Computed values

* InGa2AlAs4 in I-4: DFT (r2SCAN) (remark: without LO-TO splitting) highest phonon wavenumber at q = 0 (without LO–TO splitting) 344 1/cm
* In2Ba3O6 in No. 139, +4.5% shear strain between [110] and [001]: DFT (PBEsol) (remark: without LO-TO splitting) highest phonon wavenumber at q = 0 (without LO–TO splitting) 562 1/cm
* AgAlSO5 in C2/c: DFT (PBEsol) (remark: without LO-TO splitting) highest phonon wavenumber at q = 0 (without LO–TO splitting) 1091 1/cm
* Ga2S2Se in Cc, -2% biaxial strain in the (001) plane: hybrid DFT (HSE06) (remark: without LO-TO splitting) highest phonon wavenumber at q = 0 (without LO–TO splitting) 406 1/cm